crystal, symmetry, case, theory, result
intermetallic AlGa, #123, external pressure of 8 GPa, DFT-LDA, lowest optical phonon frequency at Γ (imaginary shown as negative) 146.7 1/cm
Cu6CTe, P-6m2, -, PET-OMat-S (machine-learned potential), lowest optical phonon frequency at Γ (imaginary shown as negative) -291.9 1/cm
wurtzite CdSe, #186, "ε_biax = +1.5% in the (0001) plane, all other strains zero", Stillinger-Weber (force field), lowest optical phonon frequency at Γ (imaginary shown as negative) 73.05 1/cm
CdMnS2 (cadmium manganese sulfide), #8, -, PET-OMat-S (machine-learned potential), lowest optical phonon frequency at Γ (imaginary shown as negative) 41.23 1/cm
Bi2RuTiO6 (bismuth ruthenium titanium oxide), #146, -, MACE-MPA-0 (machine-learned potential), lowest optical phonon frequency at Γ (imaginary shown as negative) 36.45 1/cm
Mg2AsCl, P3m1, -2.4% biaxial strain in the (0001) plane, GGA-PBEsol, lowest optical phonon frequency at Γ (imaginary shown as negative) 76.04 1/cm
BiMn2VO7 (bismuth manganese vanadium oxide), #8, -, MACE-MPA-0 (machine-learned potential), lowest optical phonon frequency at Γ (imaginary shown as negative) 41.09 1/cm
O4SiTi, #216, -, WC, lowest optical phonon frequency at Γ (imaginary shown as negative) 16.85 1/cm
Ge2Si3Sn, #156, -, DFT-LDA, lowest optical phonon frequency at Γ (imaginary shown as negative) 59.31 1/cm
nitratine (NNaO3), #167, -2% (0001) biaxial strain, PBE+D3, lowest optical phonon frequency at Γ (imaginary shown as negative) 32.28 1/cm
Co6ZrPtGe5 (cobalt zirconium platinum germanide), #187, -, PET-OMat-S (machine-learned potential), lowest optical phonon frequency at Γ (imaginary shown as negative) -95.18 1/cm
MgZnSe2, P3m1, +2.25% uniaxial strain along [0001], GGA-PBEsol, lowest optical phonon frequency at Γ (imaginary shown as negative) 51.24 1/cm; average electronic part of the relative permittivity 6.001
Al4As4GaP, #160, "ε_biax = +2% in the (0001) plane, all other strains zero", r²SCAN, lowest optical phonon frequency at Γ (imaginary shown as negative) 53.78 1/cm; average electronic part of the relative permittivity 8.791; long-wavelength index of refraction (isotropic average) 2.965
intermetallic YHf2Zr, #25, under uniaxial strain of +1.2% in the [001] direction, GGA-PBEsol, lowest optical phonon frequency at Γ (imaginary shown as negative) 68.37 1/cm
MoAlN2, P4/mmm, on the lattice of MoVN2, GGA-PBEsol, lowest optical phonon frequency at Γ (imaginary shown as negative) 206.1 1/cm
MoSi2-type Al2Os, -, +1.6% (001) biaxial strain, GGA-PBE, lowest optical phonon frequency at Γ (imaginary shown as negative) 225.9 1/cm